Computed values

| formula | symmetry | functional | remark | result | experiment |
|---|---|---|---|---|---|
| ordered PbCdSe₁.₅Te₀.₅ | Pm, No. 6 | GGA-PBEsol | - | density 6.007 g/cm³; mean distance to the nearest neighbour 2.721 Å; lattice constant a 7.731 Å; lattice constant b 4.469 Å; lattice constant c 8.031 Å; β of the conventional cell 90.74 ° | - |
| Hf₅Se | C2/m, No. 12 | r²SCAN | - | density 12.82 g/cm³; mean distance to the nearest neighbour 2.944 Å; lattice constant a 12.23 Å; lattice constant b 3.291 Å; lattice constant c 6.458 Å; β of the conventional cell 104.4 ° | - |
| Zr3Pt6Fe2Co | C2/m | GGA-PBEsol | - | density 14.87 g/cm³; mean distance to the nearest neighbour 2.748 Å; lattice constant a 9.632 Å; lattice constant b 5.520 Å; lattice constant c 6.785 Å; β of the conventional cell 90.65 ° | - |
| Ni2In-type calcium difluoride | P6₃/mmc, No. 194 | r²SCAN | - | density 3.599 g/cm³; mean distance to the nearest neighbour 2.363 Å; lattice constant a 3.861 Å; lattice constant c 5.580 Å; shortest distance from Ca to another atom 2.229 Å | CaF2 (fluorspar, Fm-3m): density = 3.1 g/cm³ (approximate, natural mineral) |
| Nb₃W₃Mo₃Mn₂Fe | Imm2, No. 44 | r²SCAN | doubtful | density 11.79 g/cm³; mean distance to the nearest neighbour 2.687 Å; lattice constant a 4.401 Å; lattice constant b 13.20 Å; lattice constant c 6.226 Å; mean distance from Mn to its 8 nearest neighbours 2.690 Å | - |
| palladium(IV) oxide | P-3m1, No. 164 | r2SCAN+D3(BJ) | - | density 6.823 g/cm³; mean distance to the nearest neighbour 2.012 Å; lattice constant a 3.056 Å; lattice constant c 4.164 Å; mean distance from the Pd site to its 6 nearest neighbours 2.012 Å | PdO2 (rutile, P42/mnm): density = 7.44 g/cm³ (powder, pycnometric) |
| Li₄CaP₂ | R-3m, No. 166 | GGA-PBEsol | - | density 1.904 g/cm³; mean distance to the nearest neighbour 2.545 Å; lattice constant a 4.193 Å; lattice constant c 22.31 Å; mean distance from the P site to its 10 nearest neighbours 2.706 Å | - |
| IrPt2Fe | Pmmm | GGA-PBEsol | not the ground state | density 18.89 g/cm³; mean distance to the nearest neighbour 2.677 Å; lattice constant a 2.692 Å; lattice constant b 3.851 Å; lattice constant c 5.410 Å; mean distance from the Fe site to its 12 nearest neighbours 2.700 Å | - |
| CdMg₂S₂Se | Cmc2₁, No. 36 | r²SCAN | - | density 3.417 g/cm³; mean distance to the nearest neighbour 2.487 Å; lattice constant a 12.42 Å; lattice constant b 7.138 Å; lattice constant c 6.668 Å; mean distance from the Mg site to its 4 nearest neighbours 2.481 Å | - |
| Hg₂Sn₂Bi₃As | C2, No. 5 | r²SCAN | - | density 7.998 g/cm³; mean distance to the nearest neighbour 2.734 Å; lattice constant a 14.28 Å; lattice constant b 6.448 Å; lattice constant c 6.699 Å; β of the conventional cell 115.5 ° | - |
| MnNiAl₂ | Cmmm, No. 65 | GGA-PBEsol | - | density 5.717 g/cm³; mean distance to the nearest neighbour 2.497 Å; mean distance from Ni to its 8 nearest neighbours 2.476 Å | - |
| NaBaSb | P4/nmm, No. 129 | r²SCAN | - | density 4.388 g/cm³; mean distance to the nearest neighbour 3.336 Å; lattice constant a 5.042 Å; lattice constant c 8.398 Å; mean distance from the Sb site to its 9 nearest neighbours 3.455 Å | - |
| K2AlTlTe4 | I-42m | HSE | - | density 4.923 g/cm³; mean distance to the nearest neighbour 2.928 Å; lattice constant a 8.722 Å; lattice constant c 7.271 Å; mean distance from Tl to its 4 nearest neighbours 2.872 Å; mean distance from Al to its 4 nearest neighbours 2.656 Å | - |
| dibismuth triselenide | P-3m1, No. 164 | r2SCAN+D3(BJ) | - | density 7.363 g/cm³; mean distance to the nearest neighbour 2.894 Å; lattice constant a 4.136 Å; lattice constant c 9.969 Å; mean distance from the Bi site to its 6 nearest neighbours 2.961 Å | Bi2Se3 (tetradymite, R-3m): density = 7.51 g/cm³ |
| Zr₃Pb | Cmcm, No. 63 | GGA-PBEsol | - | density 9.049 g/cm³; mean distance to the nearest neighbour 3.012 Å; lattice constant a 6.108 Å; lattice constant b 11.18 Å; lattice constant c 5.167 Å; mean distance from the Zr site to its 12 nearest neighbours 3.153 Å | - |
| FrCsBr2Cl2 | P-1 | GGA-PBEsol | - | density 3.962 g/cm³; mean distance to the nearest neighbour 2.886 Å; lattice constant a 6.782 Å; lattice constant b 6.782 Å; lattice constant c 11.21 Å; mean distance from Fr to its 5 nearest neighbours 3.479 Å | - |